amorphous oxide of Ga and Zn in the atomic ratio 1:1, Zn atom (bonded to 4 O; 3.97 Å from the defect) at an O vacancy (charge 0; the missing O was bonded to 1 Ga and 2 Zn; nearest metals Ga at 1.4 Å, Zn at 1.6 Å, Zn at 2.2 Å, Ga at 3.1 Å and Ga at 3.5 Å) by r²SCAN (remark: not checked against measurements; a learned potential made the glass; with the core hole its sign may differ) => initial-state Zn 1s binding-energy shift (relative to its element's mean in the defect-free film) -0.08 eV, initial-state Zn 1s binding-energy shift (relative to the same atom without the defect) 0.26 eV
pseudomorphic Nb on W(100) by rev-vdW-DF2 (remark: the same calculation in r2SCAN+rVV10 missed its lab check on wetting) => energy per atom to add monolayer 1 from the unstrained bulk metal (negative if it wets) -0.83 eV, energy per atom to add monolayer 2 from the unstrained bulk metal -0.04 eV, energy per atom to add monolayer 3 from the unstrained bulk metal -0.10 eV, change in surface energy from the first monolayer, against the bulk metal -1.32 J/m², energy per atom to bury the first monolayer under the substrate's top layer 0.86 eV
the reaction ring-C6* → chain-C6* on Ir(211), chain-C6: a chain of bare carbon atoms, ring-C6: a ring of bare carbon atoms by rev-vdW-DF2 (remark: not checked against measurements) => reaction energy (each species adsorbed separately) -1.35 eV
gaseous TaBr5, name: tantalum pentabromide by r2SCAN-D4//ωB97X-D3(BJ) (remark: not checked against measurements) => vertical ionization energy 9.49 eV, adiabatic ionization energy (the cation is rearranged) 9.13 eV, vertical electron affinity 2.34 eV, adiabatic electron affinity 2.56 eV, anion vertical detachment energy 2.68 eV